{"formula": "amorphous 1:3:2 indium-gallium-zinc oxide", "case": "In atom (with a share of the trapped electrons; neighbours O at 2.06, 2.17, 2.24 and 2.43 Å; nearest metal Ga at 2.57 Å; 4.96 Å from the defect) at an O vacancy holding one H (charge -1; as H on metal; the missing O was bonded to 2 Ga and 1 Zn; nearest metals Zn at 1.9 Å, Ga at 2.0 Å, Ga at 2.7 Å, Ga at 3.2 Å and In at 3.4 Å)", "xc": "r2SCAN ΔSCF", "remark": "not checked against measurements; a learned potential made the glass; metals trap two of the electrons, and in HSE06 such forms are almost never as stable as charge +1; without the cell's charged background, about 0.2 eV higher per unit of positive charge", "core-level In 3d binding-energy shift (relative to its element's mean in the defect-free film) [eV]": -0.51}